greenockite (CdS), substitutional iridium impurity at the cadmium site by r2SCAN+rVV10 -> Bader charge of the Ir atom (defect charge +3) 0.68 e, Bader charge of the Ir atom (defect charge +2) 0.64 e, Bader charge of the Ir atom (defect charge +1) 0.58 e, Bader charge of the Ir atom (defect charge 0) 0.49 e